DFT results

crystal  case  functional  remark  result
methylated amorphous SiO₂ with 2.8 Si-CH₃/nm² and 1.4 OH/nm² (model of SiOCH)  bis(acetylacetonato)dicarbonylruthenium adsorbed on a full inhibitor layer of acetic acid (bound by AcOH + OH* → C2H3O2* + H2O; 0.7 per nm²), supercell area of 1.45 nm²  r2SCAN+rVV10  crowded by its periodic images; one patch of a glass that a learned potential made; the slab may have a lower form  minimum H(molecule)–O(surface) distance 2.61 Å; height of the precursor Ru atom above the topmost heavy atom of the undisturbed layer 1.6 Å; Bader net charge of the adsorbate 0.01 e
TiN(111), with a full layer of O in the places of the next N, and H on one O in three, carrying the product of O-H* + Ru(tmm)(CO)3 → O-Ru(CO)3(tmm·H)*  H2 adsorbed, supercell area of 0.93 nm²  r2SCAN+rVV10  the precursor's own reaction is doubtful; the reference surface relaxed to a lower form  minimum H(molecule)–O(surface) distance 2.43 Å; Bader net charge of the adsorbate 0.00 e
Mo(110) surface covered by half a monolayer of oxygen on triply coordinated sites in a (2×1) pattern  bis(ethylcyclopentadienyl)ruthenium adsorbed on a full inhibitor layer of aniline (bound by aniline → C6H6N* + ½ H2; 3.9 per nm²), less one molecule per cell,, supercell area of 1.82 nm²  r2SCAN+rVV10  -  minimum H(molecule)–O(surface) distance 2.17 Å; height of the precursor Ru atom above the topmost heavy atom of the undisturbed layer 0.7 Å; Bader net charge of the adsorbate 0.00 e
AlN(0001), with NH2 on three in four of the top Al atoms and NH3 on the rest, carrying the product of N-H* + Ru(acac)3 → N-Ru(acac)2* + Hacac  H2 adsorbed, supercell area of 1.00 nm²  r2SCAN+rVV10  the polar slab has an unscreened field; the precursor's own reaction is doubtful  minimum H(molecule)–O(surface) distance 2.55 Å; Bader net charge of the adsorbate -0.01 e
OH-terminated a-MoO₃ (4.1 OH/nm²) as a model for molybdenum native oxide  bis(cyclopentadienyl)ruthenium adsorbed, supercell area of 1.46 nm²  r2SCAN+rVV10  a structure isn't fully relaxed; an electron probably moves on adsorption; one patch of a glass that a learned potential made; the adsorbed molecule is an ion  minimum H(molecule)–O(surface) distance 2.21 Å; Bader net charge of the adsorbate 0.93 e
bare Pt(111)  H2O adsorbed on a full inhibitor layer of butanal (bound by butanal → C4H7O* + ½ H2; 5.4 per nm²), 1.67 nm² cell  r2SCAN+rVV10  -  minimum H(molecule)–O(surface) distance 1.84 Å; Bader net charge of the adsorbate -0.01 e
amorphous WO3 with 4.1 OH per nm² (a model of tungsten's native oxide), carrying the product of O-H* + Ru(cymene)(chd) → O-Ru(chd)(cymene·H)*  H2 adsorbed, 1.46 nm² cell  r2SCAN+rVV10  one patch of a glass that a learned potential made  minimum H(molecule)–O(surface) distance 2.66 Å; Bader net charge of the adsorbate 0.00 e
bare cobalt(0001)  H2O adsorbed on a full inhibitor layer of acetic acid (bound by AcOH → C2H3O2* + ½ H2; 6.8 per nm²), supercell area of 1.47 nm²  r2SCAN+rVV10  -  minimum H(molecule)–O(surface) distance 1.74 Å; Bader net charge of the adsorbate -0.03 e
Cu2O(100) with 5.6 bridging OH per nm² (a model of copper's native oxide), carrying the product of O-H* + Ru(EtCp)(dmpd) → O-Ru(EtCp)* + Hdmpd  H2 adsorbed, 1.43 nm² cell  r2SCAN+rVV10  the precursor's own reaction is doubtful  minimum H(molecule)–O(surface) distance 2.53 Å; Bader net charge of the adsorbate -0.01 e
amorphous Ta2O5 with 4.7 OH per nm², carrying the product of O-H* + MoOF4 → O-MoOF3* + HF  H2 adsorbed, 1.27 nm² cell  r2SCAN+rVV10  one patch of a glass that a learned potential made; the precursor's own reaction is doubtful; the slab has a lower form  minimum H(molecule)–O(surface) distance 2.80 Å; Bader net charge of the adsorbate 0.00 e